First-principles data

crystal & space group & case & theory & remark & electron affinity [eV] \\
\hline
AgCd$_{2}$GaSe$_{4}$(010) surface & Cm & t$_{film}$ = 4.2 Å & HSE03 & - & 3.61 \\
CdSn$_{2}$O$_{2}$Br$_{2}$ & - & N on the O site (NO) in a sheet, 10% N doping & HSE & - & 5.30 \\
BaSn2Te3 & P-1 & (010) surface, 20.9 Å film & r²SCAN & - & 4.65 \\
imiterite (Ag$_{2}$HgS$_{2}$) & - & (010) surface plane, t$_{film}$ = 7.9 Å & PBEsol+D3(BJ) & - & 4.29 \\
RaCd$_{2}$As$_{2}$(11-20) surface & P-3m1 & t$_{film}$ = 4.5 Å & HSE & - & 2.75 \\
LiMgH$_{3}$(11-20) surface & R-3 & t$_{film}$ = 5.0 Å & rMGGAC & - & 1.80 \\
ScAgP2Se6 & - & Te substituting for Se in a sheet, 1 in 18 & HISS & - & 3.60 \\
Mg$_{6}$SSe$_{5}$(010) surface & C2/m & t$_{film}$ = 17.2 Å & HSEsol & - & 3.55 \\
CuAlSe2 & P42/m & (101) surface, 16.7 Å film & GGA-PBEsol & - & 3.77 \\
CsAcS2 & R-3m & (11-20) surface, 4.4 Å film & HSE & - & 1.59 \\
SnGeS2Se2 & Cm & sheet, 4 layers & TM & doubtful & 5.27 \\
Mo2SSe2Te & C2/m & sheet, 1 layer & HSE06+D3 & doubtful & 3.28 \\
MgCd4S5 & I-4m2 & (100) surface, 8.2 Å film & PBEsol+D3(BJ) & - & 4.19 \\
BaZrN2 & P4/nmm & (100) surface, 6.2 Å film & r²SCAN & - & 1.29 \\
In$_{2}$Ga$_{3}$N$_{3}$As$_{2}$(010) surface & Cm & t$_{film}$ = 5.4 Å & r2SCAN+D3(BJ)-ATM & - & 4.34 \\
KGaSe$_{2}$(001) surface & C2/c & t$_{film}$ = 10.7 Å & optB88-vdW & - & 2.70 \\